At the r2SCAN level, zirconium molybdenum nitride (ZrMoN2) (P-6m2) (biaxially strained by -1% in the (10-10) plane) shows an average DOS within approximately ±0.2 eV of the Fermi level of 0.395 states/eV per atom, an energy difference ΔE with respect to the unstrained lattice of 3.547 meV per atom and a ⟨σ∥⟩ (tension positive) of -5.131 GPa. According to AM05, magnesium manganese zinc oxide (Mg2MnZnO4) (P4mm) (remark: not the ground state) has an average DOS within approximately ±0.2 eV of the Fermi level of 0.069 states/eV per atom, a spin polarisation near the Fermi level of 25.31 % and a maximum spin magnetic moment on a single atom of 4.249 μB. According to PBEsol, V6PN2 (P-31m) (sheared by +2.25% between the [11-20] and [1-100] axes) has an average DOS within approximately ±0.2 eV of the Fermi level of 0.728 states/eV per atom, an energy difference ΔE with respect to the unstrained lattice of 1.368 meV per atom and a shear stress component of 1.619 GPa. At the rSCAN level, tantalum tungsten selenide (TaWSe4) (Cmmm) shows an average DOS within approximately ±0.2 eV of the Fermi level of 0.629 states/eV per atom. According to LDA, GeSi4C4Sn (Imm2) has an average DOS within approximately ±0.2 eV of the Fermi level of 0.095 states/eV per atom. At the PBE level, scandium zinc thallium carbide (ScZnTlC2) (P-4m2) (remark: doubtful) shows an average DOS within approximately ±0.2 eV of the Fermi level of 0.235 states/eV per atom. At the r2SCAN+rVV10 level, ordered CdSe0.5Te0.5 (Pmmn) shows an average DOS within approximately ±0.2 eV of the Fermi level of 0.218 states/eV per atom. At the r2SCAN level, ZrN (P63/mmc) (-1.5% biaxial strain in the (0001) plane) shows an average DOS within approximately ±0.2 eV of the Fermi level of 0.276 states/eV per atom, an energy difference ΔE with respect to the unstrained lattice of 10.83 meV per atom and a ⟨σ∥⟩ (tension positive) of -9.309 GPa. At the r2SCAN+rVV10 level, L12 TiPd3 (Pm-3m) (remark: doubtful) shows an average DOS within approximately ±0.2 eV of the Fermi level of 0.301 states/eV per atom. According to PBE, hcp Zn (+1% axial strain in the [0001] direction) has an average DOS within approximately ±0.2 eV of the Fermi level of 0.184 states/eV per atom and a mean Fermi velocity ⟨vF⟩ of 14.59 10⁵ m/s. At the PBE level, barium sodium phosphide (BaNaP6) (Cm) (sheared by +1.12% between the [001] and [010] axes) shows an average DOS within approximately ±0.2 eV of the Fermi level of 0.188 states/eV per atom, an energy difference ΔE with respect to the unstrained lattice of 0.097 meV per atom and a shear stress component of 0.115 GPa. According to PBE, sodium tin arsenide (NaSn2As2) (R-3m) (at 2 gigapascals) has an average DOS within approximately ±0.2 eV of the Fermi level of 0.331 states/eV per atom. At the LDA (VWN) level, CuGe2ZrO5 (P3m1) shows an average DOS within approximately ±0.2 eV of the Fermi level of 0.236 states/eV per atom. At the LDA level, WTaSe2Te2 (P-6m2) shows an average DOS within approximately ±0.2 eV of the Fermi level of 0.547 states/eV per atom. At the r2SCAN level, Os4CdB4Pb (Cmmm) shows an average DOS within approximately ±0.2 eV of the Fermi level of 0.496 states/eV per atom. At the PBE level, PtAs2 (P-3m1) shows an average DOS within approximately ±0.2 eV of the Fermi level of 0.411 states/eV per atom and a mean Fermi velocity ⟨vF⟩ of 10.48 10⁵ m/s.